DFT results

amorphous InGaZnO4, O atom (bonded to 1 Ga and 2 Zn; 3.05 Å from the defect) at interstitial H (charge +1; as a hydroxyl; nearest metals Zn at 2.3 Å, Zn at 2.6 Å, Zn at 2.6 Å, Zn at 2.7 Å and Ga at 2.8 Å) by LAK on r²SCAN geometries (remark: such values missed their lab check; a learned potential made the glass) -> quadrupole coupling C_Q of ¹⁷O 4.54 MHz
In-Ga-Zn oxide (amorphous, 1:3:2 metal atomic ratio), O atom (bonded to 1 In, 2 Ga and 1 Zn; 2.87 Å from the defect) at an O vacancy holding one H (charge -1; as H on metal; the missing O was bonded to 3 Ga and 1 Zn; nearest metals Ga at 2.0 Å, Ga at 2.2 Å, Ga at 2.4 Å, Zn at 2.4 Å and Ga at 3.0 Å) by HSE06 on r²SCAN geometries (remark: such values missed their lab check; a learned potential made the glass; it may ionize in a larger cell; metals trap two of the electrons, and in HSE06 such forms are almost never as stable as charge +1; includes a lasting rearrangement of the glass) -> quadrupole coupling C_Q of ¹⁷O 3.36 MHz
In-Ga-Zn oxide (amorphous, 5:1:3 metal atomic ratio), O atom (bonded to 3 In and 1 Zn; 3.44 Å from the defect) at an O vacancy (charge +2; the missing O was bonded to 1 Ga and 2 Zn; nearest metals Zn at 2.4 Å, Zn at 2.5 Å, Ga at 2.7 Å, In at 2.9 Å and Ga at 3.4 Å) by HSE06 on r²SCAN geometries (remark: such values missed their lab check; a learned potential made the glass) -> quadrupole coupling C_Q of ¹⁷O 2.42 MHz
In-Ga-Zn oxide (amorphous, 10:1:1 metal atomic ratio), O atom (bonded to 3 In and 1 Zn; 3.19 Å from the defect) at an O vacancy (charge 0; the missing O was bonded to 3 In; nearest metals In at 2.0 Å, In at 2.1 Å, In at 2.3 Å, In at 2.9 Å and Zn at 3.2 Å) by HSE06 on r²SCAN geometries (remark: such values missed their lab check; a learned potential made the glass; it may ionize in a larger cell) -> quadrupole coupling C_Q of ¹⁷O 1.71 MHz
In-Ga-Zn oxide (amorphous, 3:1:2 metal atomic ratio), O atom (bonded to 2 In and 1 Ga; 2.60 Å from the defect) at an O vacancy (charge 0; the missing O was bonded to 2 In, 1 Ga and 1 Zn; nearest metals In at 1.5 Å, In at 1.7 Å, Ga at 2.3 Å, Zn at 2.9 Å and Ga at 3.4 Å) by HSE06 on r²SCAN geometries (remark: such values missed their lab check; a learned potential made the glass; includes a lasting rearrangement of the glass) -> quadrupole coupling C_Q of ¹⁷O 5.27 MHz
In-Ga-Zn oxide (amorphous, 1:3:6 metal atomic ratio), O atom (bonded to 1 Ga and 3 Zn at 1.91 to 1.98 Å), no defects, quench #3 by r²SCAN with semicore states (remark: such values missed their lab check; a learned potential made the glass; the sign means little, as η is near 1) -> quadrupole coupling C_Q of ¹⁷O 1.81 MHz
a-In-Zn-O (cation ratio In:Zn = 1:1), O atom (bonded to 1 In and 3 Zn; 2.90 Å from the defect) at an O vacancy holding one H (charge +1; as H on metal; the missing O was bonded to 1 In and 3 Zn; nearest metals Zn at 1.9 Å, In at 1.9 Å, Zn at 2.1 Å, Zn at 2.6 Å and Zn at 3.3 Å) by HSE06 on r²SCAN geometries (remark: such values missed their lab check; a learned potential made the glass; the sign means little, as η is near 1) -> quadrupole coupling C_Q of ¹⁷O 2.13 MHz
amorphous In-Ga-Zn oxide (In:Ga:Zn = 1:1:2), O atom (bonded to 1 In, 1 Ga and 1 Zn; 3.00 Å from the defect) at an O vacancy holding one H (charge +1; as H on metal; the missing O was bonded to 1 Ga and 2 Zn; nearest metals Zn at 1.7 Å, Zn at 1.8 Å, Ga at 2.6 Å, Zn at 3.1 Å and Ga at 3.2 Å) by HSE06 on r²SCAN geometries (remark: such values missed their lab check; a learned potential made the glass) -> quadrupole coupling C_Q of ¹⁷O 5.02 MHz
amorphous In-Ga-Zn oxide (In:Ga:Zn = 3:1:1), O atom (neighbours Ga at 1.82 Å (which has 5 O), Zn at 1.93 Å (4 O), In at 2.11 Å (5 O); 2.78 Å from the defect) at an O vacancy (charge +2; the missing O was bonded to 2 In and 1 Zn; nearest metals In at 2.6 Å, In at 2.6 Å, Zn at 2.9 Å, Ga at 3.1 Å and In at 3.5 Å) by LAK on r²SCAN geometries (remark: such values missed their lab check; a learned potential made the glass; includes a lasting rearrangement of the glass) -> quadrupole coupling C_Q of ¹⁷O 4.56 MHz, field-gradient asymmetry η 0.69
In-Ga-Zn oxide (amorphous, 3:2:1 metal atomic ratio), O atom (bonded to 1 In and 2 Ga; 2.67 Å from the defect) at an O vacancy holding one H (charge -1; as H on metal; the missing O was bonded to 2 In and 2 Ga; nearest metals In at 2.0 Å, In at 2.3 Å, Ga at 2.3 Å, Ga at 2.3 Å and In at 2.9 Å) by HSE06 on r²SCAN geometries (remark: such values missed their lab check; a learned potential made the glass; it may ionize in a larger cell; metals trap two of the electrons, and in HSE06 such forms are almost never as stable as charge +1; the sign means little, as η is near 1) -> quadrupole coupling C_Q of ¹⁷O -5.22 MHz
In-Ga-Zn oxide (amorphous, 2:1:1 metal atomic ratio), O atom (bonded to 2 In, 1 Ga and 1 Zn at 1.86 to 2.46 Å), no defects, quench #7 by LAK on r²SCAN geometries (remark: such values missed their lab check; a learned potential made the glass) -> quadrupole coupling C_Q of ¹⁷O -4.35 MHz
a-Ga-Zn-O (cation ratio Ga:Zn = 5:1), O atom (bonded to 2 Ga and 1 Zn at 1.82 to 2.05 Å) (the higher in coupling of 2 such), no defects, quench #2 by r²SCAN with semicore states (remark: such values missed their lab check; a learned potential made the glass) -> quadrupole coupling C_Q of ¹⁷O 6.07 MHz
a-Ga-Zn-O (cation ratio Ga:Zn = 1:5), O atom (bonded to 2 Ga and 2 Zn; 3.23 Å from the defect) at an O vacancy holding one H (charge -1; as H on metal; the missing O was bonded to 4 Zn; nearest metals Zn at 1.4 Å, Zn at 1.6 Å, Zn at 1.8 Å, Zn at 2.2 Å and Zn at 3.6 Å) by LAK on r²SCAN geometries (remark: such values missed their lab check; a learned potential made the glass; metals trap two of the electrons, and in HSE06 such forms are almost never as stable as charge +1) -> quadrupole coupling C_Q of ¹⁷O 2.21 MHz
a-In-Zn-O (cation ratio In:Zn = 1:5), O atom (neighbours Zn at 1.99 Å (which has 4 O), Zn at 2.01 Å (3 O), Zn at 2.05 Å (4 O), In at 2.12 Å (5 O); 2.96 Å from the defect) at an O vacancy holding one H (charge -1; as H on metal; the missing O was bonded to 4 Zn; nearest metals Zn at 1.8 Å, Zn at 1.9 Å, Zn at 2.1 Å, Zn at 2.7 Å and Zn at 3.1 Å) by LAK on r²SCAN geometries (remark: such values missed their lab check; a learned potential made the glass; it may ionize in a larger cell; metals trap two of the electrons, and in HSE06 such forms are almost never as stable as charge +1; the sign means little, as η is near 1) -> quadrupole coupling C_Q of ¹⁷O -0.90 MHz, field-gradient asymmetry η 0.89
amorphous Ga2O3, O atom (bonded to 3 Ga; 3.61 Å from the defect) at an O vacancy holding one H (charge -1; as H on metal; the missing O was bonded to 3 Ga; nearest metals Ga at 1.3 Å, Ga at 1.8 Å, Ga at 2.5 Å, Ga at 3.0 Å and Ga at 3.1 Å) by r2SCAN meta-GGA (remark: such values missed their lab check; a learned potential made the glass; metals trap two of the electrons, and in HSE06 such forms are almost never as stable as charge +1) -> quadrupole coupling C_Q of ¹⁷O 6.10 MHz, field-gradient asymmetry η 0.06
amorphous In-Ga-Zn oxide (In:Ga:Zn = 1:2:1), O atom (bonded to 2 In and 1 Ga; to 1 In, 1 Ga and 1 Zn without the defect; 2.78 Å from the defect) at interstitial H (charge +1; as a hydroxyl; nearest metals Ga at 2.5 Å, Ga at 2.5 Å, In at 2.6 Å, Ga at 2.9 Å and Ga at 3.3 Å) by HSE06 on r²SCAN geometries (remark: such values missed their lab check; a learned potential made the glass) -> quadrupole coupling C_Q of ¹⁷O 5.83 MHz
amorphous In-Ga-Zn oxide (In:Ga:Zn = 1:1:4), O atom (bonded to 1 In and 3 Zn at 1.96 to 2.10 Å), defect-free, quenched sample 3 by r²SCAN with semicore states (remark: such values missed their lab check; a learned potential made the glass) -> quadrupole coupling C_Q of ¹⁷O -3.27 MHz
a-In-Ga-O (cation ratio In:Ga = 1:5), O atom (bonded to 3 Ga; 3.49 Å from the defect) at interstitial H (charge -1; as H on metal; nearest metals Ga at 1.6 Å, In at 2.5 Å, Ga at 3.0 Å, Ga at 3.2 Å and Ga at 3.5 Å) by LAK on r²SCAN geometries (remark: such values missed their lab check; a learned potential made the glass; usually not the lowest form at this charge) -> quadrupole coupling C_Q of ¹⁷O 5.54 MHz
amorphous In-Ga-Zn oxide (In:Ga:Zn = 4:2:3), O atom (bonded to 2 In and 2 Ga; to 1 In and 3 Ga without the defect; 3.93 Å from the defect) at interstitial H (charge +1; as a hydroxyl; nearest metals Ga at 2.3 Å, Zn at 2.4 Å, Ga at 2.8 Å, In at 3.1 Å and Zn at 3.2 Å) by HSE06 on r²SCAN geometries (remark: such values missed their lab check; a learned potential made the glass) -> quadrupole coupling C_Q of ¹⁷O -3.04 MHz
a-In-Ga-O (cation ratio In:Ga = 1:1), O atom (bonded to 3 In and 1 Ga at 2.06 to 2.22 Å), no defects, quench #4 by HSE06 on r²SCAN geometries (remark: such values missed their lab check; a learned potential made the glass) -> quadrupole coupling C_Q of ¹⁷O 1.80 MHz
amorphous In-Ga-Zn oxide (In:Ga:Zn = 2:1:2), O atom (neighbours In at 2.09 Å (which has 6 O), In at 2.09 Å (4 O), In at 2.10 Å (6 O); 2.4 Å from the defect) at interstitial H (charge -1; as H on metal; nearest metals Ga at 1.7 Å, Ga at 1.8 Å, In at 2.7 Å, Zn at 3.0 Å and Ga at 3.3 Å) by r2SCAN meta-GGA (remark: such values missed their lab check; a learned potential made the glass; usually not the lowest form at this charge) -> quadrupole coupling C_Q of ¹⁷O 5.51 MHz, field-gradient asymmetry η 0.55
amorphous In-Ga oxide (In:Ga = 3:1), O atom (bonded to 2 In and 1 Ga; 2.42 Å from the defect) at interstitial H (charge -1; as a hydroxyl; nearest metals Ga at 2.5 Å, In at 2.6 Å, In at 2.9 Å, Ga at 3.0 Å and In at 3.1 Å) by LAK on r²SCAN geometries (remark: such values missed their lab check; a learned potential made the glass; metals trap two of the electrons, and in HSE06 such forms are almost never as stable as charge +1) -> quadrupole coupling C_Q of ¹⁷O 4.20 MHz
amorphous In-Ga-Zn oxide (In:Ga:Zn = 2:2:1), O atom (bonded to 1 In and 2 Ga; 3.14 Å from the defect) at interstitial H (charge +1; as a hydroxyl; nearest metals Zn at 2.4 Å, In at 2.4 Å, Zn at 2.6 Å, Ga at 2.7 Å and Zn at 2.9 Å) by HSE06 on r²SCAN geometries (remark: such values missed their lab check; a learned potential made the glass) -> quadrupole coupling C_Q of ¹⁷O 6.22 MHz
amorphous In2O3, O atom (bonded to 4 In at 2.07 to 2.25 Å), no defects, quench #2 by HSE06 on r²SCAN geometries (remark: such values missed their lab check; a learned potential made the glass) -> quadrupole coupling C_Q of ¹⁷O 3.16 MHz
amorphous In-Zn oxide (In:Zn = 1:3), O atom (bonded to 1 In and 3 Zn; 2.84 Å from the defect) at interstitial H (charge +1; as a hydroxyl; nearest metals Zn at 2.4 Å, Zn at 2.4 Å, Zn at 2.4 Å, In at 2.5 Å and In at 2.7 Å) by r2SCAN meta-GGA (remark: such values missed their lab check; a learned potential made the glass) -> quadrupole coupling C_Q of ¹⁷O 1.88 MHz, field-gradient asymmetry η 0.26
amorphous In-Ga oxide (In:Ga = 2:1), O atom (bonded to 3 In; 3.63 Å from the defect) at interstitial H (charge +1; as a hydroxyl; nearest metals Ga at 2.5 Å, Ga at 2.6 Å, In at 2.7 Å, In at 2.8 Å and In at 2.9 Å) by r2SCAN meta-GGA (remark: such values missed their lab check; a learned potential made the glass) -> quadrupole coupling C_Q of ¹⁷O 4.36 MHz, field-gradient asymmetry η 0.41